Calculated properties

| Crystal | Symmetry | System | Functional | Remark | Result |
|---|---|---|---|---|---|
| GaAlNAs | P3m1 | on the lattice of GaAlNP | DFT-PBEsol | - | average DOS within approximately ±0.2 eV of the Fermi level 0.069 states/eV per atom |
| Fe4CoPt2Ni | R3m | - | DFT (LDA) | - | magnetization M 1.73 μ_B/atom |
| La4Mn3FeSi4 | I-42m, No. 121 | - | DFT-PBEsol | - | average DOS within approximately ±0.4 eV of the Fermi level 0.959 states/eV per atom; electron spin polarization in an energy window around EF -40.38 %; maximum site-projected spin moment 1.714 Bohr magnetons |
| IrNiGeSi | Pmn21, No. 31 | - | PET-OMat-S (machine-learned potential) | - | V/N 14.3 A^3/atom |
| WGeSi | Amm2 | +1% uniaxial strain along [010] | DFT-PBE | - | V/N 14.7 A^3/atom |
| In2AlN2Sb | Imm2, No. 44 | - | PET-MAD-S 1.6 (machine-learned potential) | without LO-TO splitting | highest Γ-point phonon frequency 627 cm^-1 |
| Ru3Co2Ni3 | P-4m2 | - | DFT-PBEsol | - | average DOS within approximately ±0.2 eV of the Fermi level 1.487 states/eV per atom; electron spin polarization in an energy window around EF -20.92 %; maximum site-projected spin moment 1.216 Bohr magnetons |
| InAlP2 | P-4m2 | +1% biaxial strain in the (001) plane | PW91 | - | V/N 23.6 A^3/atom |